Formula & Space group & Case & Method & ε$_{⊥}$ (normal to the (0001) plane) [%] \\
\hline
Ge$_{7}$Sn & No. 156 & +2% (0001) biaxial strain & DFT (PBEsol) & -0.840 \\
δ-WN & No. 187 & +1% (0001) biaxial strain & DFT (PBEsol) & -0.752 \\
V$_{2}$SSe$_{3}$ & No. 156 & -2% (0001) biaxial strain & PBE+D3(BJ) & 1.220 \\
brizziite (NaSbO$_{3}$) & - & -1% (0001) biaxial strain & DFT (PBEsol) & 0.616 \\
TiS$_{2}$ & No. 164 & -2.4% (0001) biaxial strain & PBE+D3(BJ) & 0.954 \\
SnSi$_{4}$C$_{5}$ & No. 160 & +3% (0001) biaxial strain & DFT (PBEsol) & -0.695 \\
Na$_{2}$BiSbO$_{6}$ & No. 146 & +1% (0001) biaxial strain & r2SCAN meta-GGA & -0.674 \\
MgZn$_{4}$S$_{3}$Se$_{2}$ & No. 160 & -1.6% (0001) biaxial strain & DFT (PBEsol) & 1.098 \\